| formula | space group | case | functional | remark | result |
|---|---|---|---|---|---|
| perovskite CaTiO3 with 5 Zr for Ti in 8 formula units | - | one quasi-random cell, stress-free, space group P1, pseudocubic axes a ≤ b ≤ c | r²SCAN+rVV10 | this method missed its lab check; the cell is polar, so this may be a frozen ferroelectric's response | proportion of the ionic dielectric response along c arising from the soft phonon 0.09 |
| monoclinic HfO2 | P21/c | C on O's site, on the 4e site with 3 Hf + 1 O neighbours at a mean 2.19 Å | DD-RSH-CAM | this charge state isn't settled | shortest C–O separation, defect charge +6 1.25 Å; C off-site displacement, q = +6 2.43 Å |
| clean ZrN(100) | - | ordered monolayer of the amine C6H7N (R-NH2 → RNH2*, R = phenyl), coverage 4.77 molecules nm⁻², 2 per surface cell | r²SCAN+rVV10 on rev-vdW-DF2 geometries | this kind of calculation missed its lab check; such changes were mostly too negative; its size may be too small, as electrons may leak into the layer | work function change upon coating -0.73 eV |
| individual Ni adatom on Co(0001) at +3% (tensile) in-plane biaxial strain | - | - | RPBE | - | nearest Co neighbor distance in the transition-state geometry of the most favorable hop 2.27 Å; z<sub>TS</sub> − z<sub>top</sub>(clean) for the lowest-barrier hop 1.74 Å; Bader charge at the transition state for the most favourable hop -0.09 e; absolute Hirshfeld spin moment of the adatom at the saddle point of the easiest hop 0.97 Bohr magnetons |
| LiNbO3-type LiTaO<sub>3</sub> | - | Ag<sub>Li</sub> | DFT (r2SCAN) | - | shortest Ag–O separation, defect charge +1 2.12 Å; Ag off-site displacement, q = +1 0.04 Å; shortest Ag–O separation, defect charge 0 2.19 Å; Ag off-site displacement, q = 0 0.47 Å |
| monoclinic ZrO<sub>2</sub> | P2<sub>1</sub>/c | nearest-neighbor La<sub>Zr</sub>–Hf<sub>Zr</sub> pair, charge 0, spin 1/2, about C1 symmetry, nucleus: La with 7 O at 2.25 to 2.45 Å, part of the defect, 2.38 Å from the atom with the most spin | hybrid DFT (HSE06) | a lower, rearranged state exists; the isotropic part lacks core polarization | smallest-magnitude principal value of the HFC tensor A(¹³⁹La) 79.7 MHz; middle eigenvalue of the ¹³⁹La hyperfine interaction tensor (ordered by absolute value) 80.3 MHz; lanthanum-139 principal hyperfine constant A<sub>zz</sub> (largest in magnitude) 189 MHz |
| gas-phase ligand exchange between GaF<sub>3</sub> and In(CH<sub>3</sub>)<sub>3</sub> to form Ga(CH<sub>3</sub>)F<sub>2</sub> and In(CH<sub>3</sub>)<sub>2</sub>F | - | - | r²SCAN-D4//ωB97X-D3(BJ) | not checked against measurements | H(products) − H(reactants) at 298 K -66.8 kJ mol⁻¹ |
| gas-phase dissociative electron attachment e⁻ + SnCl3(hfac) → SnCl2(hfac) + Cl⁻ | - | hfac: hexafluoroacetylacetonato | PBE0-D3(BJ)//ωB97X-D3(BJ) | not checked against measurements | 0 K thermochemical threshold energy -0.18 eV |
| Zn_3 on clean MgO(100) | - | lowest total energy among the structures sampled, no cluster-surface reaction | rev-vdW-DF2 | the same calculation in r2SCAN+rVV10 missed its lab check | E<sub>b</sub>/n relative to isolated adatoms (positive = attractive) 0.09 eV; detachment energy of one atom to an isolated adatom 0.22 eV; energy per atom relative to the bulk metal 0.85 eV; average energy per atom needed to remove all atoms of the cluster from the surface to vacuum as free atoms 0.25 eV |
| amorphous oxide of Ga and Zn in the atomic ratio 1:2 | - | O atom (neighbours Ga at 1.84 Å (which has 4 O), Zn at 1.89 Å (4 O), Zn at 1.94 Å (4 O)), quenched sample no. 5, free of defects | DFT (r2SCAN) | not checked against measurements; a learned potential made the glass | O 1s XPS binding energy shift (initial-state approximation) referenced to the mean of all O sites in the defect-free film 0.01 eV |
| alpha-GaN | - | nearest-neighbor Cd<sub>Ga</sub>–Cd<sub>Ga</sub> pair, charge +1, spin 3/2, about C1 symmetry, nucleus: Ga with 4 N at 1.94 Å, 3.86 Å from the atom with the most spin | hybrid DFT (HSE06) | the isotropic part lacks core polarization | ⁶⁹Ga principal hyperfine coupling constant (smallest in magnitude) -31.6 MHz; intermediate-magnitude principal value of the ⁶⁹Ga hyperfine tensor -33.5 MHz; gallium-69 hyperfine parameter along the principal axis of strongest coupling -33.6 MHz |
| ZrSiO4 | I41/amd | vacancy of O next to interstitial H, charge -2, spin 1/2, about C1 symmetry, nucleus: Zr with 1 H at 1.87 Å and 6 O at 2.23 to 2.66 Å, with the most spin | hybrid DFT (HSE06) | not checked against measurements | ⁹¹Zr quadrupole coupling constant C<sub>Q</sub> -20.6 MHz; EFG asymmetry parameter η 0.86 |